- AcScTeO6 (P312), neutral Li interstitial, 27-atom cell, from the pure elements: SevenNet-l3i5 (machine-learned potential) formation energy -1.09 eV
- NaBiZr2O6 (C2/m), Na_i⁰ center, 30-site supercell, all Δμ = 0 relative to the elemental phases: r²SCAN formation energy -0.08 eV
- Mg5Ni (P-62m), Mg_Ni⁰ center, nickel-rich, 36 atoms/cell: MACE-MPA-0 (machine-learned potential) formation energy 0.29 eV
- Ag3SbSe3 (R-3), Vac_Sb⁰ center, 28-site supercell, all Δμ = 0 relative to the elemental phases: PET-OMat-S (machine-learned potential) formation energy 1.36 eV
- Ge4Si11C (Cm), neutral Si vacancy (site 5 of 11), 32-atom cell, from the pure elements: r²SCAN (remark: doubtful: it includes the strain energy of another functional's geometry) formation energy 2.98 eV
- LaFe2Ga9 (P6/mmm), Vac_Ga⁰ center (10-fold site), 24-site supercell, all Δμ = 0 relative to the elemental phases: HSE06 (remark: doubtful: it includes the strain energy of another functional's geometry) formation energy 1.72 eV
- Ga6AlP6As (R3m), Vac_Ga⁰ center (site 4 of 6), 42-site supercell, all Δμ = 0 relative to the elemental phases: vdW-DF2 (remark: doubtful: it includes the strain energy of another functional's geometry) formation energy 1.70 eV
- Ta2WSe4Te2 (P3m1), B_i⁰ center, 36-site supercell, all Δμ = 0 relative to the elemental phases: BEEF-vdW (remark: doubtful: it includes the strain energy of another functional's geometry) formation energy 0.99 eV
- Ga4Al4P7As (R3m), Vac_Ga⁰ center (site 1 of 4), 48-site supercell, all Δμ = 0 relative to the elemental phases: PET-OMat-S (machine-learned potential) formation energy 4.15 eV
- Na2H4AlO4Cl (P4/nmm), neutral Al-on-Na antisite, 48-atom cell, from the pure elements: r2SCAN+D4 (remark: doubtful: the cell's symmetry or starting geometry may have kept it from a lower structure) formation energy 5.31 eV
- Co3Cu2 (Cm), Vac_Co⁰ center (site 6 of 6), copper-rich, 30 atoms/cell: r²SCAN formation energy 1.49 eV
- SrNiH6 (R-3m), Vac_Sr⁰ center, 32-site supercell, all Δμ = 0 relative to the elemental phases: PBEsol formation energy 7.79 eV
- PbSnSe2 (P-1), Vac_Pb⁰ center, 32-site supercell, all Δμ = 0 relative to the elemental phases: PET-OMAD-S (machine-learned potential) formation energy 0.98 eV
- HfTiSe4 (Imma), Ti_Hf⁰ center, 24-site supercell, all Δμ = 0 relative to the elemental phases: r2SCAN+rVV10 (remark: doubtful: it includes the strain energy of another functional's geometry) formation energy 0.79 eV
- W3MoS6Te2 (P3m1), Vac_Te⁰ center (next to 3 W), 36-site supercell, all Δμ = 0 relative to the elemental phases: rVV10 formation energy 1.19 eV
- MgCd2ZnSe4 (Pm), neutral Zn vacancy, 32-atom cell, from the pure elements: PBEsol formation energy 3.48 eV
- BaIn2Sb (P4mm), neutral Sb vacancy, 32-atom cell, from the pure elements: HSE06 (remark: doubtful: it includes the strain energy of another functional's geometry) formation energy 1.85 eV
- Zr3TaN2 (Cmcm), Vac_N⁰ center (next to 1 Ta and 5 Zr), 24-site supercell, all Δμ = 0 relative to the elemental phases: HSE06 (remark: doubtful: it includes the strain energy of another functional's geometry) formation energy 3.96 eV
- Li2CrO2F (P-3m1), neutral F vacancy, 24-atom cell, from the pure elements: WC (remark: not the ground state; doubtful: it includes the strain energy of another functional's geometry) formation energy 6.74 eV
- MgAg3Ga3 (R-3), Ag_Mg⁰ center, 28-site supercell, all Δμ = 0 relative to the elemental phases: MACE-MPA-0 (machine-learned potential) formation energy 0.54 eV
- RhNi4CuAl6 (Amm2), Vac_Ni⁰ center (site 4 of 4), 24-site supercell, all Δμ = 0 relative to the elemental phases: SevenNet-l3i5 (machine-learned potential) formation energy 1.08 eV
- YInAl6N8 (Pm), Vac_N⁰ center (site 7 of 8), 32-site supercell, all Δμ = 0 relative to the elemental phases: SevenNet-0+D3(BJ) (machine-learned potential) formation energy 5.14 eV
- Ti4Nb4Si5Ge3 (Pm), Vac_Nb⁰ center (next to 2 Ge, 2 Nb, 6 Si and 2 Ti), 32-site supercell, all Δμ = 0 relative to the elemental phases: HSE06 (remark: doubtful: it includes the strain energy of another functional's geometry) formation energy 2.43 eV
- inverse Heusler Fe2CoSi (F-43m), neutral Co vacancy, 32-atom cell, from the pure elements: PBEsol formation energy 1.28 eV
- Mg2Zn4SSe5 (P3m1), Vac_Mg⁰ center (site 1 of 2), 48-site supercell, all Δμ = 0 relative to the elemental phases: MACE-MPA-0 (machine-learned potential) formation energy 3.94 eV
- TaNb2MoS8 (Cm), Ta_Nb⁰ center (site 2 of 2), 24-site supercell, all Δμ = 0 relative to the elemental phases: r2SCAN+rVV10+SOC (remark: doubtful: it includes the strain energy of another functional's geometry) formation energy 0.04 eV
- Ti3In (Fm-3m), neutral N interstitial, 32-atom cell, Ti-rich: LDA (remark: doubtful: it includes the strain energy of another functional's geometry) formation energy -3.92 eV
- In2Al2NP3 (P3m1), neutral N-on-P antisite (next to 4 Al), 32-atom cell, from the pure elements: r²SCAN formation energy 0.27 eV
- Ta3CrAl2C2 (P3m1), Ta_Cr⁰ center, 32-site supercell, all Δμ = 0 relative to the elemental phases: HSE06 (remark: doubtful: it includes the strain energy of another functional's geometry) formation energy -1.89 eV
- LiZrMn2Se6 (P-3m1), Li_Mn⁰ center, 30-site supercell, all Δμ = 0 relative to the elemental phases: HSE06 (remark: doubtful: it includes the strain energy of another functional's geometry) formation energy 0.91 eV
- Zr5N5O2 (C2/m), Vac_Zr⁰ center (next to 4 N and 2 O), 36-site supercell, all Δμ = 0 relative to the elemental phases: AM05 (remark: doubtful: it includes the strain energy of another functional's geometry) formation energy 7.23 eV
- Zr5Pb3As (P6_3/mcm), Pb_Zr⁰ center (7-fold site), 36-site supercell, all Δμ = 0 relative to the elemental phases: r²SCAN formation energy 3.10 eV